Computed values

Q: What does HSE06 give for the scandium-tungsten pair (Sc_{Hf}–W_{Hf}) in m-HfO2 (charge -1, spin 1, about C1 symmetry, nucleus: Hf with 7 O at 2.04 to 2.24 Å, 3.41 Å from the atom with the most spin) (remark: hardly checked against measurements for such a metal; the isotropic part lacks core polarization)?
A: The ¹⁷⁷Hf isotropic hyperfine parameter a_iso is 5.55 MHz and the ¹⁷⁷Hf anisotropic hyperfine parameter b (A∥ = a + 2b) is 0.20 MHz.